{"formula": "Sm2Mn13Ni4C2", "sg": "C2/m", "xc": "DFT (PBE)", "ΔEf [eV atom⁻¹]": -0.06}
{"formula": "ordered PtNiGe0.5Si1.5", "sg": "Pm", "xc": "MACE-MPA-0 (machine-learned potential)", "ΔEf [eV atom⁻¹]": -0.52}
{"formula": "ordered ZrGe0.5Si1.5", "sg": "C2/m", "xc": "DFT (PBEsol)", "density of states within about 0.4 eV of the Fermi energy [states/eV per atom]": 0.266}
{"formula": "SnAsSe3", "case": "isolated sheet", "xc": "HSE03", "calculated smallest direct gap [eV]": 1.129}